Simulation summary

hexagonal GeSi2Ti6 (space group P-62m, #189) was studied in DFT (r2SCAN), where its electrons per atom (filled shells, Si 3p) equals 3.2 and its band centre from the Fermi level (filled shells, Si 3p) equals -2.86 eV.

Within r²SCAN+rVV10, triclinic C16H10ClNO2 (space group P-1, #2) is found to have an electrons per atom (filled shells, C 2p) of 2.7, a band centre from the valence band top (filled shells, C 2p) of -4.61 eV, an electrons per atom (filled shells, H 1s) of 0.7, a band centre from the valence band top (filled shells, H 1s) of -5.44 eV, an electrons per atom (filled shells, O 2p) of 4.3 and a band centre from the valence band top (filled shells, O 2p) of -3.99 eV.

Within r²SCAN+U, trigonal F6Ni2Pb (space group P-31m, #162) is found to have an electrons per atom (filled shells, F 2p) of 5.7 and a band centre from the valence band top (filled shells, F 2p) of -3.43 eV.

Within r²SCAN+rVV10, monoclinic Br6Pb4Te (space group Cm, #8) is found to have an electrons per atom (filled shells, Pb 6s) of 2.0, a band centre from the valence band top (filled shells, Pb 6s) of -7.19 eV, an electrons per atom (filled shells, Pb 6p) of 1.5, an electrons per atom (filled shells, Te 5s) of 1.8, a band centre from the valence band top (filled shells, Te 5s) of -9.71 eV and an electrons per atom (filled shells, Te 5p) of 4.4.

trigonal BaSb2Sr2 (space group P-3m1, #164) was studied in r²SCAN+rVV10, where its electrons per atom (filled shells, Ba 5p) equals 6.0, its band centre from the valence band top (filled shells, Ba 5p) equals -13.29 eV, its electrons per atom (filled shells, Sb 5s) equals 1.8, its band centre from the valence band top (filled shells, Sb 5s) equals -7.71 eV, its electrons per atom (filled shells, Sb 5p) equals 5.0 and its band centre from the valence band top (filled shells, Sb 5p) equals -0.84 eV.

Within r²SCAN+rVV10, rhombohedral Cs4Se8UY3 (space group R-3m, #166) is found to have an electrons per atom (filled shells, Cs 5p) of 6.0, a band centre from the valence band top (filled shells, Cs 5p) of -10.24 eV, an electrons per atom (filled shells, Y 4d) of 1.7, an electrons per atom (filled shells, U 6d) of 2.0, an electrons per atom (filled shells, U 5f) of 3.1 and a band centre from the valence band top (filled shells, U 5f) of -0.47 eV.

Ba4Bi3O11 (space group Amm2) was studied in DFT (r2SCAN), where its electrons per atom (filled shells, O 2p) equals 5.1 and its band centre from the Fermi level (filled shells, O 2p) equals -2.76 eV.

tetragonal Cu2MnS4Ti (space group I-42m, #121) was studied in DFT (r2SCAN), where its electrons per atom (filled shells, S 3p) equals 4.9 and its band centre from the valence band top (filled shells, S 3p) equals -3.66 eV.

Within DFT (r2SCAN), tetragonal PdSnTi2 (space group P4/mmm, #123) is found to have an electrons per atom (filled shells, Sn 5p) of 3.1 and a band centre from the Fermi level (filled shells, Sn 5p) of -3.40 eV.

Within DFT (r2SCAN), orthorhombic In2Y2Zn (space group Amm2, #38) is found to have an electrons per atom (filled shells, In 5p) of 2.5 and a band centre from the Fermi level (filled shells, In 5p) of -2.26 eV.

tetragonal GaHfSe (space group P4/nmm, #129) was studied in DFT (r2SCAN), where its electrons per atom (filled shells, Se 4p) equals 4.5 and its band centre from the Fermi level (filled shells, Se 4p) equals -4.06 eV.

Within r²SCAN+rVV10, hexagonal As2EuIn2 (space group P6_3/mmc, #194) is found to have an electrons per atom (filled shells, Eu 5d) of 1.5, an electrons per atom (filled shells, Eu 4f) of 6.9, a band centre from the Fermi level (filled shells, Eu 4f) of -0.48 eV, an electrons per atom (filled shells, In 5s) of 1.1, a band centre from the Fermi level (filled shells, In 5s) of -6.67 eV and an electrons per atom (filled shells, In 5p) of 1.7.